Calculated properties

1. Ba2AsCl (P63/mmc): a fit to the RPA's screening (on r2SCAN's bands) reciprocal screening length 1.15 Å⁻¹
2. LiZnI5 (P1, No. 1): a fit to the RPA's screening (on r2SCAN's bands) reciprocal screening length 1.10 Å⁻¹